{"compound": "decomposition of adsorbed CH2C(C)CCHCHC to adsorbed CCHCHC and adsorbed CH2CC on the Ru(0001) surface", "method": "r2SCAN+rVV10//rev-vdW-DF2", "remark": "the same calculation in rev-vdW-DF2 missed its lab check", "activation energy from the adsorbed reactant [eV]": 0.81}
{"compound": "CH3CH(CH2)OH(ads) → CH3C(CH2)OH(ads) + H(ads) on the Rh(111) surface", "method": "rev-vdW-DF2", "remark": "this method missed its lab check", "activation energy from the adsorbed reactant [eV]": 0.55}
{"compound": "loss of the CH3NC(CH3)NCH2 ligand from Ir(CH3NC(CH3)NCH2)* to the Ir(111) surface, leaving Ir*", "method": "RPBE//rev-vdW-DF2", "activation energy from the adsorbed reactant [eV]": 1.23}
{"compound": "Al(CH3)3I(ads) → Al(CH3)3(ads) + I(ads) on the Mo(110) surface", "method": "optB88-vdW//rev-vdW-DF2", "remark": "the same calculation in rev-vdW-DF2 missed its lab check; an adsorbate has partly split; a pose with a barely broken bond is lower; further bonds break past the saddle", "activation energy from the adsorbed reactant [eV]": 0.09}
{"compound": "loss of one H atom from adsorbed CH3N to the Hf/N-terminated HfN(100) surface, leaving CH2N* and H*", "method": "RPBE//rev-vdW-DF2", "remark": "the program warned about an electronic state", "activation energy from the adsorbed reactant [eV]": 0.74}
{"compound": "the reaction Al(iPr-amd)I* → AlI* + iPr-amd* on Al/Co-terminated CoAl(110)", "system": "iPr-amd: N,N'-diisopropylacetamidinate", "method": "RPBE//rev-vdW-DF2", "remark": "a bond is so stretched that an adsorbate may be little more than its pieces; the program warned about an electronic state; the barrier may be far too high, as the path may not begin at the reactant's lowest pose", "activation energy from the adsorbed reactant [eV]": 2.27}
{"compound": "decomposition of adsorbed Ni(CO)2 to adsorbed Ni(CO) and adsorbed CO on the Ni(111) surface", "method": "rev-vdW-DF2", "remark": "this method missed its lab check", "activation energy from the adsorbed reactant [eV]": 0.24}
{"compound": "CH3CCH(ads) → CH2CCH(ads) + H(ads) on Si-terminated NiSi2(111)", "method": "RPBE//rev-vdW-DF2", "activation energy from the adsorbed reactant [eV]": 1.09, "transition-state energy referenced to the vapor-phase reactant [eV]": 0.13}